Simulation summary

At the rev-vdW-DF2 level, the reaction CH3CH(CH)O* → CH3CHCH* + O* on Si/Ti-terminated C54-TiSi2(131) (axes a < b < c) shows a carbon-oxygen distance in the activated complex (bond being broken) of 2.07 angstrom, an imaginary frequency of the transition state (magnitude, rigid slab) of 259 cm^-1, a net Bader charge of the adsorbate at the transition state of -1.67 e and a change in forward activation energy on including zero-point energy of -0.05 eV. According to rev-vdW-DF2, the reaction CH3OH* → CH3* + OH* on Ir(111) precovered with 9.7 O per nm² (1.03 nm² cell) (remark: the barrier may be too high, as the path starts above the reactants' lowest state; the layer rearranges into a higher form than its reference, and a lower one may exist; the search may have missed a lower arrangement of the layer) has a carbon-oxygen distance in the activated complex (bond being broken) of 2.27 angstrom, an imaginary frequency of the transition state (magnitude, rigid slab) of 404 cm^-1, a net Bader charge of the adsorbate at the transition state of -0.06 e and a change in forward activation energy on including zero-point energy of -0.14 eV. According to rev-vdW-DF2, the surface reaction CH<sub>2</sub>OH* → CH<sub>2</sub>* + OH* on tetragonal MoSi<sub>2</sub>(110) (Mo/Si termination) has a carbon-oxygen distance in the activated complex (bond being broken) of 1.95 angstrom, an imaginary frequency of the transition state (magnitude, rigid slab) of 370 cm^-1, a net Bader charge of the adsorbate at the transition state of -0.82 e and a change in forward activation energy on including zero-point energy of -0.10 eV. At the rev-vdW-DF2 level, HCHO* → CH<sub>2</sub>* + O* on Mo(110), 1.1 C6H5CH3 per nm² precoverage (lateral cell area: 1.75 nm²) shows a carbon-oxygen distance in the activated complex (bond being broken) of 1.90 angstrom, an imaginary frequency of the transition state (magnitude, rigid slab) of 487 cm^-1, a net Bader charge of the adsorbate at the transition state of -1.30 e and a change in forward activation energy on including zero-point energy of -0.06 eV.